{"formula": "Li3PSe3S", "sg": "Cm", "xc": "PBE+D3(BJ)", "harmonic average of the effective mass of holes over crystal directions [m_e]": 0.928, "mixing enthalpy with respect to I-42m Li3PS4 and I-42m Li3PSe4 [meV atom⁻¹]": 0.721}
{"formula": "GeSi2O6", "sg": "C222", "xc": "PBEsol", "remark": "doubtful", "harmonic average of the effective mass of holes over crystal directions [m_e]": 3.008}
{"formula": "Mg3NP", "sg": "Pnma", "xc": "LDA", "harmonic average of the effective mass of holes over crystal directions [m_e]": 0.279}
{"formula": "beta-zirconium nitride chloride", "xc": "PBE+D3(BJ)", "harmonic average of the effective mass of holes over crystal directions [m_e]": 0.912}